First-principles data

Compound, System, Method, Remark, Result
α-cristobalite SiO2(101) with 4.9 single silanols per nm², "band of the O-H stretch of weakly hydrogen-bonded OH bonded to Si (one mode per cell) at the reacting site before the step Ge-O-H* + Hf(NMe2)4 → Ge-O-Hf(NMe2)3* + HNMe2 (earlier: GeCl4 binds at O-H and loses Cl as HCl, then H2O replaces the grafted group's Cl with OH, releasing HCl (three times)), 1.6 nm² cell", r2SCAN+rVV10, -, average length of the bonds undergoing the stretching vibration 0.965 angstrom; Cartesian harmonic force constant k coupling the two atoms along their bond 48.7 eV/Å²; d(H···O) 2.57 angstrom
clean Si(001)-(2×1) surface, "band of the antisymmetric B-H stretch of BH2 bonded to Si and Sn (one mode per cell) at the reacting site after the step BH3(g) → BH2* + H* (at the two atoms of one dimer (bare Si and bare Sn)), 2.4 nm² supercell", PBEsol, the product may have lower forms, average length of the bonds undergoing the stretching vibration 1.212 angstrom
a-InGaZnO4 with 6.9 surface OH sites per nm², "band of the O-H stretch of OH bonded to two Zn (one mode per cell) at the reacting site before the step O-H* + WF6 → O-WF5* + HF, 1.2 nm² supercell", PBEsol, "one small patch, and a learned potential made the glass", average length of the bonds undergoing the stretching vibration 0.976 angstrom
"Ir(111), with a quarter layer of O in fcc hollows (2×2)", "band of the C-C stretch of CH3 bonded to C (mixed with the rock of CH3 bonded to C; bend of CH bonded to two C and Ru; one mode per cell) at the reacting site after the step Ru(EtCp)2 → C14H17Ru* + H* (Ru(EtCp)2 dissociates at a C-H bond of an ethyl's CH3), 1.0 nm² cell", rev-vdW-DF2, the product may have lower forms, average length of the bonds undergoing the stretching vibration 1.528 angstrom
(0001)-oriented α-Al2O3 with a hydroxylated surface (15.3 bridging OH sites/nm²), "band of the O-H stretch of weakly hydrogen-bonded OH bonded to two Al (the lower in wavenumber of 2 such; one mode per cell) at the reacting site before the step O-SiMe3* + TiCl4 → O-TiCl3* + SiMe3Cl (earlier: SiMe3(NMe2) binds at O-H and loses NMe2 as HNMe2), 1.4 nm² supercell", rev-vdW-DF2, -, average length of the bonds undergoing the stretching vibration 0.968 angstrom
uncovered (110) face of molybdenum, "band of the symmetric Mo-C stretch of CH3 bonded to three Mo (mixed with the rock of CH3 bonded to three Mo; one mode per cell) at the reacting site after the step GaMe3 → GaMe2* + Me*, 1.1 nm² supercell", PBEsol, the product may have lower forms, average length of the bonds undergoing the stretching vibration 2.313 angstrom
hydroxylated (-111) surface of monoclinic HfO2 with 2.3 terminal OH/nm² and 2.3 bridging OH/nm², "band of the Al-O stretch of OH bonded to Al and Hf (mixed with the rock of CH2 bonded to Al and C; one mode per cell) at the reacting site after the step O-H* + AlEt3 → O-AlEt2* + C2H6, 1.3 nm² supercell", rev-vdW-DF2, the product may have lower forms, average length of the bonds undergoing the stretching vibration 1.863 angstrom
β-Si3N4(0001) with 6.0 NH2 and 6.0 NH per nm², "band of the Hf-N stretch of N bonded to two C and Hf (mixed with the rock of CH3 bonded to N; one mode per cell) at the reacting site after the step N-H* + Hf(NMe2)4 → N-Hf(NMe2)3* + HNMe2, 1.5 nm² cell", r2SCAN+rVV10, the product may have lower forms, average length of the bonds undergoing the stretching vibration 2.058 angstrom; Cartesian harmonic force constant k coupling the two atoms along their bond 15.4 eV/Å²
uncovered (110) face of tungsten, "band of the C-H stretch of CH bonded to two C and W (the highest in wavenumber of 3 such; 2 modes per cell) at the reacting site after the step aniline → NHPh* + H* (aniline dissociates at a bond to H), 1.1 nm² supercell", rev-vdW-DF2, the product may have lower forms, average length of the bonds undergoing the stretching vibration 1.093 angstrom
"mixed adlayer of H2S, SH and H on sphalerite-structure ZnS(110), formed by adsorbing one molecule per top-layer Zn and dissociating a third of the molecules", "band of the Mo-S stretch of S bonded to Mo and Zn (one mode per cell) at the reacting site after the step S-H* + MoO2Cl2 → S-MoO2Cl* + HCl, 1.2 nm² supercell", PBEsol, the product may have lower forms, average length of the bonds undergoing the stretching vibration 2.245 angstrom
uncovered (111) face of rhodium, "band of the C-C stretch of CH bonded to two C and Rh (mixed with the bend of CH bonded to two C and Rh; the higher in wavenumber of 2 such; 2 modes per cell) at the reacting site before the step C5H5* + H* → CpH (earlier: CpH dissociates at a bond to H), 1.0 nm² supercell", r2SCAN+rVV10, -, average length of the bonds undergoing the stretching vibration 1.458 angstrom; Cartesian harmonic force constant k coupling the two atoms along their bond 22.9 eV/Å²; contrib. of named motion to band 58 %
uncovered (0001) face of ruthenium, "band of the symmetric Ru-N stretch of N bonded to two C and two Ru (mixed with the Ru-C stretch of CH2 bonded to N and Ru; one mode per cell) at the reacting site after the step NMe2* → MeN=CH2* + H* (earlier: NMe2 is adsorbed alone), 1.0 nm² supercell", PBEsol, the product may have lower forms, average length of the bonds undergoing the stretching vibration 2.087 angstrom
clean Ge(001)-(2×1) surface, "band of the symmetric B-H stretch of BH2 bonded to two Ge (one mode per cell) at the reacting site after the step BH3(g) → BH2* + H* (at the two atoms of one dimer (bare Ge and bare Ge)), 2.6 nm² supercell", r2SCAN+rVV10, "other bonds also changed, which the equation doesn't show; the product may have lower forms", average length of the bonds undergoing the stretching vibration 1.201 angstrom; Cartesian harmonic force constant k coupling the two atoms along their bond 20.7 eV/Å²
"GaN(10-10), with one NH2 on each top Ga and one H on each top N", "band of the antisymmetric Hf-Cl stretch of Cl bonded to Hf (mixed with the skeletal bend at Ga bonded to four N; one mode per cell) at the reacting site after the step N-H* + HfCl4 → N-HfCl3* + HCl, 1.0 nm² cell", rev-vdW-DF2, the product may have lower forms, average length of the bonds undergoing the stretching vibration 2.453 angstrom
"rutile-phase SnO2(110), clean", "band of the Mo-O stretch of O bonded to Mo (one mode per cell) at the reacting site after the step MoO2Cl2 → MoO2Cl* + Cl*, 1.3 nm² supercell", rev-vdW-DF2, the product may have lower forms, average length of the bonds undergoing the stretching vibration 1.677 angstrom
"GaAs(110), with one OH on each top Ga and one H on each top As", "band of the Ga-O stretch of O bonded to Ga and Mo (mixed with the skeletal bend at Mo bonded to Cl and three O; one mode per cell) at the reacting site after the step O-H* + MoO2Cl2 → O-MoO2Cl* + HCl, 1.4 nm² cell", r2SCAN+rVV10, the product may have lower forms, average length of the bonds undergoing the stretching vibration 1.889 angstrom; Cartesian harmonic force constant k coupling the two atoms along their bond 8.4 eV/Å²; contrib. of named motion to band 41 %